Cr1 O5 Sc1 Sr2 (Ima2); PBE+U; largest spin moment on one atom: 2.870 μB
FeTi2As2O10 (P21/c); PBE+U; largest spin moment on one atom: 3.750 μB
Cr4 I4 O1 S3 (Pmm2); HSE06; largest spin moment on one atom: 3.165 μB
Co2 Cs4 K2 O5 (C2/m); r²SCAN; largest spin moment on one atom: 2.450 μB